{"compound": "perovskite SrZrO₃:Hf (4 Hf_Zr per 8 f.u.)", "system": "one SQS supercell, lattice and ions fully relaxed", "method": "HSE06 on r2SCAN+rVV10 geometries", "remark": "not checked against measurements", "energy relative to 0.5 perovskite SrZrO3 + 0.5 perovskite SrHfO3 [meV per formula unit]": -0.1}